DFT results

formula  case  method  ⟨d⟩ of the stretching bonds [Å]
Q³ α-cristobalite SiO2(101) surface (4.9 SiOH nm⁻²)  band of the antisymmetric C-H stretch of CH3 bonded to Si (6 modes per cell) at the reacting site before the step O-SiMe3* + HfCl4 → O-HfCl3* + SiMe3Cl (earlier: SiMe3(NMe2) binds at O-H and loses NMe2 as HNMe2), 1.6 nm² surface cell  DFT (PBEsol)  1.104